Calculated properties

* slab model of the tetragonal HfO2 (100) surface (P42/nmc, free-standing, 8 cation layers), indexed to lattice parameters 3.6, 3.6 and 5.2 Å, peroxo groups on both faces, from 3 added O per 37 Å² cell on each: one-shot HSE06 on r2SCAN+rVV10 orbitals and geometries (remark: not checked against measurements; it may have no barrier to the lower form; only metastable; the k-mesh can miss a band edge) electron affinity (from the bulk band edge, face with the higher vacuum level) 3.42 eV, electron affinity (from the bulk band edge, face with the lower vacuum level) 3.02 eV
* a free-standing (011) film of 8 cation layers cut from polar orthorhombic (Pca21) Hf0.5Zr0.5O2, polar axis c, Hf and Zr in alternate planes, with 1 H2O taken up on each face per 37 Å² cell: r2SCAN+rVV10 (remark: not checked against measurements; it may have no barrier to the lower form; sensitive to the arrangement of H; only metastable; the k-mesh can miss a band edge) electron affinity (from the bulk band edge, polarization's positive face) 1.37 eV, electron affinity (from the bulk band edge, polarization's negative face) 3.38 eV
* m-ZrO2 (001) slab in vacuum (P21/c, 2 cation layers), bare surfaces: r2SCAN+rVV10 (remark: not checked against measurements; it may have no barrier to the lower form; only metastable; the k-mesh can miss a band edge) electron affinity (from the bulk band edge, mean of both faces) 3.08 eV